First-principles data

Calculations on a C atom (in C12H35HfN4; bonded to 3 H and N; one of 4 alike) of reacted Hf(NEtMe)4 (turned into C12H35HfN4 (with H3 from the slab, on O)) on TiN(111), with a full layer of O in the places of the next N, and H on one O in three (coverage 0.62 per nm²) with r2SCAN+rVV10 (remark: an idealized termination; other products may be lower) yield an internuclear distance of the carbon-hydrogen bond of 1.09 Å, an internuclear distance of the carbon-nitrogen bond of 1.49 Å and a height above the topmost non-hydrogen atom of the adsorbate-free surface of 2.5 Å.

Calculations on an O atom (bonded to 2 Ga and 1 Zn at 1.82 to 1.93 Å) in amorphous Ga-Zn oxide (Ga:Zn = 1:2) (defect-free, quenched sample 6) with LAK on r2SCAN geometries (remark: such values missed their lab check; a learned potential made the glass) yield a ¹⁷O quadrupole coupling constant (C_Q) of 4.90 MHz.

With hybrid DFT (HSE06), we obtain for substitutional Mn on the Hf site in HfZrO₄ (space group P-1) (an ordered alloy) (remark: this method missed its lab check) a minimum stable charge state of -2 e.

Calculations on Hf on Al's site next to interstitial H in α-Al2O3 (space group R-3c) (net spin 1 μB at charge -1 and 0 μB at charge -2, in a metastable form at charge -1) with DFT (r2SCAN) yield a ΔQ (-1/-2) of 4.95 amu^½ Å and a max. atomic displacement, -1/-2 of 0.61 Å.

With LDA on r2SCAN+rVV10 geometries, we obtain for anatase TiO₂ (101) (bulk I41/amd, free-standing slab, 6 cation layers) (2×1 cell, bare, doped with 2 Sm for Ti and 1 O vacancy per 39 Å² cell, dopants in the outermost cation layer) (remark: the same calculation in r2SCAN+rVV10 missed its lab check) an E_seg relative to the middle of the film (negative means favorable) of -0.401 eV per Sm.

With hybrid DFT (HSE06), we obtain for F on O's site next to Si on Hf's site in HfO2 (space group Pca21) (charge 0, spin 1/2, on the O site with 3 Hf at a mean 2.10 Å, about C1 symmetry, nucleus: O with 3 Hf at 2.09 to 2.16 Å, 2.51 Å from the atom with the most spin) (remark: this charge is never the stable one; the electron may be partly the host's own) a ¹⁷O A-tensor eigenvalue of smallest magnitude of -30.9 MHz, an intermediate-magnitude principal value of the ¹⁷O hyperfine tensor of -31.0 MHz, an oxygen-17 hyperfine interaction tensor eigenvalue farthest from zero of -46.2 MHz and a core-polarization contribution to the ¹⁷O isotropic hyperfine coupling constant of 3.40 MHz.

With r2SCAN+rVV10, we obtain for a C atom (in C8H21N2Sn; bonded to 3 C and Sn) of the adsorbed product of the step O-H* + Sn(tBu)(NMe2)3 → O-Sn(tBu)(NMe2)2* + HNMe2 on α-cristobalite SiO2(101) with 4.9 single silanols per nm² (coverage 0.61 per nm²) (remark: the product may have lower forms) a shortest C–C bond of 1.52 Å, a largest bonded C–C distance of 1.53 Å, an internuclear distance of the carbon-tin bond of 2.20 Å and a height above the topmost non-hydrogen atom of the adsorbate-free surface of 2.2 Å.

With DFT-PBEsol, we obtain for interstitial Co in diamond-cubic Ge (space group Fd-3m) (charge +1, 2 unpaired electrons) (remark: the host's gap nearly or wholly closes in this functional; sensitive to a small gap between the defect's levels) a Co–Ge bond-stretching force constant (4 nearest Ge neighbours) of 2.1 eV/Å² and a Co–Ge stretching force constant for the 5th to 10th nearest Ge atoms of 0.5 eV/Å².